At the PBEsol level, the (001) surface plane of MgCuAl2 intermetallic in Cmcm, orthorhombic (d_slab = 3.5 Å) shows a work function of 4.11 eV.